Simulation summary

According to r2SCAN+rVV10, the point defect Ir_{Cd} in ilmenite SnCdO3 in R-3, #148 (sublattice concentration 1/8) has a substitution energy of 4.09 eV.

At the r2SCAN level, O substituting for N in YTaN2 in R-3m (1 in 14) shows a substitution energy of -1.51 eV.

At the HSE06 level, the point defect Se_{O} (6-fold site) in Ir2Ba4O9 in P-3m1, #164 (sublattice concentration 1/18) (remark: doubtful) shows a substitution energy of 2.58 eV.

According to HSE06+D3(BJ), Bi substituting for Hf in HfVS4 in P-3m1 (1 in 6) (remark: doubtful: it includes the strain energy of another functional's geometry) has a substitution energy of 6.15 eV.

According to HSE06, P substituting for C (site 5 of 8) in TaSiC2 in Cm (1 in 24) has a substitution energy of 1.05 eV.

At the r2SCAN+SOC level, the point defect Pb_{In} (site 2 of 2) in In2Sc3YN6 in Pm, #6 (sublattice concentration 1/4) (remark: doubtful: it includes the strain energy of another functional's geometry) shows a substitution energy of 3.16 eV.

According to BEEF-vdW, the point defect La_{Ba} in Al4GaAg3Ba2 in C222, #21 (sublattice concentration 1/6) (remark: doubtful: it includes the strain energy of another functional's geometry) has a substitution energy of -0.61 eV.

According to r2SCAN+D3(BJ), the point defect O_{N} (site 4 of 4) in VTi5N3 in Cmmm, #65 (sublattice concentration 1/12) has a substitution energy of -1.45 eV.

At the PET-OMat-S (machine-learned potential) level, Ta substituting for Y (16-fold site) in Y3Cu7Zn2 in C2/m (1 in 9) shows a substitution energy of 1.67 eV.

At the r2SCAN+SOC level, the point defect Zn_{Al} in AlPt5Si in P4/mmm, #123 (sublattice concentration 1/4) (remark: doubtful) shows a substitution energy of 1.55 eV.

At the OFR2 level, Ag substituting for Au (site 4 of 4) in Ca3Au8Si3 in P-1 (1 in 16) (remark: doubtful: it includes the strain energy of another functional's geometry) shows a substitution energy of 0.21 eV.

At the HSE06 level, the point defect Ge_{Al} (site 1 of 5) in Al5ScN6 in P3m1, #156 (sublattice concentration 1/20) shows a substitution energy of 4.10 eV.

According to r2SCAN, Co substituting for Fe in Rb3FeO3 in C2/m (1 in 6) has a substitution energy of 1.14 eV.

According to LDA, Ag substituting for Al (next to 3 C) in Al8C3N4 in R-3m (1 in 24) (remark: doubtful: it includes the strain energy of another functional's geometry) has a substitution energy of 5.40 eV.

According to AM05, Ag substituting for Pb in Cs2PbCrCl6 in I4/m (1 in 4) (remark: doubtful: it includes the strain energy of another functional's geometry) has a substitution energy of 0.90 eV.

According to r2SCAN+D3(BJ)+SOC, the point defect K_{Ba} in Ti2LaBaO5 in P4/mmm, #123 (sublattice concentration 1/4) has a substitution energy of 1.10 eV.

According to r2SCAN, the point defect Mg_{Ca} (6-fold site) in IrCa4O6 in R-3c, #167 (sublattice concentration 1/16) has a substitution energy of 0.72 eV.

At the r2SCAN+rVV10 level, Pd substituting for Nb in NbAu2 in P6/mmm (1 in 9) (remark: doubtful) shows a substitution energy of 0.93 eV.

At the r2SCAN level, the point defect Ti_{V} in V2CaO6 in C2/m, #12 (sublattice concentration 1/6) (remark: doubtful: it includes the strain energy of another functional's geometry) shows a substitution energy of 0.73 eV.

At the PET-OMAD-S (machine-learned potential) level, Hf substituting for Ca in CaCuO2 in P4/mmm (1 in 8) shows a substitution energy of -2.12 eV.

At the AM05 level, the point defect Ga_{Si} in TaZr2SiC4 in P3m1, #156 (sublattice concentration 1/4) (remark: doubtful: it includes the strain energy of another functional's geometry) shows a substitution energy of 0.33 eV.

At the PET-OMat-S (machine-learned potential) level, the point defect Zr_{Ti} (14-fold site) in Rh2MnTi3 in P4/mmm, #123 (sublattice concentration 1/12) shows a substitution energy of 0.47 eV.

At the N12 level, the point defect Al_{B} in FeB-type TiB (sublattice concentration 1/16) (remark: doubtful: it includes the strain energy of another functional's geometry) shows a substitution energy of 3.25 eV.

At the PBEsol level, Ti substituting for Ta in AlB2-type TaB2 in P6/mmm (1 in 8) shows a substitution energy of -1.50 eV.